Calculated properties

1. the product complex of the gas-phase reaction Si(OCH3)3(CH2CH2CH3) + Si(OH)2(OSiH3)2 → Si(OCH3)2(CH2CH2CH3)(OSi(OH)(OSiH3)2) + CH3OH, singlet; second reactant: a molecular model of a geminal silanol; surface modeled: silica: r2SCAN-D4//ωB97X-D3(BJ) (remark: not checked against measurements) H(298 K) − ΣH(free reactants, 298 K) -76.0 kJ mol⁻¹
2. isolated Rh adatom at an Ru-alloyed A-type step edge on Rh(111) (Ru in alternate edge sites): r2SCAN+rVV10 (remark: this method missed its lab check on metal adatoms; the slab's magnetism may be an artefact; the added element's arrangement is assumed) adsorption energy at the base of the step, with respect to an isolated atom (negative means binding) -5.522 eV
3. process H₂O + Ge(SiH₃)₃(SiH₂OH) → SiH₂(OH)₂ + GeH(SiH₃)₃ in the aqueous phase, undissociated solutes at 1 mol L⁻¹ in pure water, no explicit solvent molecules: DLPNO-CCSD(T)/CBS//B3LYP-D4 plus ωB97M-V/SMD solvation (remark: checked against only a few measurements) ΔG_rxn at 25 °C -85.2 kJ mol⁻¹
4. slab model of the orthorhombic Pca21 Hf₀.₅Zr₀.₅O₂ (111) surface (free-standing, 2 cation layers), P ∥ c, alternating Hf/Zr planes, unpassivated: PBEsol on r2SCAN+rVV10 geometries (remark: not checked against measurements; includes the effect of the field from its faces' net charge) slab energy in excess of the bulk crystal divided by the total area of both surfaces 1.237 J/m², energy difference E − Em (m: bulk monoclinic P21/c phase) 931.1 meV per cation
5. amorphous SiO2 with 4.1 OH per nm², band of the Si-O stretch of O bonded to Hf and Si (the lower in wavenumber of 2 such; one mode per cell) at the reacting site after the step O-H* + O-Hf(NEtMe)3* → (O)2Hf(NEtMe)2* + HNEtMe (earlier: Hf(NEtMe)4 binds at O-H and loses NEtMe as HNEtMe), 1.5 nm² cell: r2SCAN+rVV10 (remark: such values missed their lab check in r2SCAN+rVV10; one small patch, and a learned potential made the glass; the product may have lower forms) band position (harmonic approximation) 970 1/cm, harmonic vibrational frequency upon H-to-D isotopic substitution 970 1/cm
6. isolated Se atom on suspended pristine monolayer h-BN, activated complex for permeation: r2SCAN+rVV10 (remark: bonds of the sheet break open) distance along the surface normal from the sheet mid-plane 0.24 Å, Bader charge q on the Se atom -0.20 e, magnetic moment in the PAW sphere of Se 0.00 μB, shortest distance between the guest Se and the N atoms of the sheet 1.86 Å, shortest distance between the guest Se and the B atoms of the sheet 1.93 Å, maximum atomic displacement in the sheet 2.59 Å
7. dissociation of adsorbed cyclo[CCHCHCHCH] into cyclo[CCCHCHCH]* and H* on Ru(10-11): rev-vdW-DF2 C-H bond length in the transition state (breaking bond) 1.65 Å, imaginary frequency of the transition state (magnitude, rigid slab) 863 1/cm, net atomic Bader charges summed over the adsorbate in the transition state -0.78 e, E_ZPE(TS) − E_ZPE(IS) -0.14 eV
8. the aqueous cleavage of the Ge-O bond of Ge(OH)F2-OGe(OH)3 (a cluster model of GeO2) by HF, 3 further explicit waters, etchant at 1 mol/L, associative path: LC-ωPBE-D3(BJ)/SMD//B3LYP-D4 (remark: this method missed its lab check) G(reactant complex) − G(separated reactants) at 25 °C 19.7 kJ mol⁻¹, G(first intermediate, adduct) − G(separated reactants) at 25 °C -13.8 kJ mol⁻¹, relative free energy of TS2 at 25 °C (Ge-O bond formation, separated reactants taken as zero) 15.8 kJ mol⁻¹, ΔG(IM2) relative to isolated reactants (adduct, T = 25 °C) -12.5 kJ mol⁻¹, Gibbs energy ΔG at 25 °C of the third intermediate (an adduct) referenced to infinitely separated reactants -4.9 kJ mol⁻¹, free energy of the adduct INT4 relative to the isolated reactants at 25 °C 2.7 kJ mol⁻¹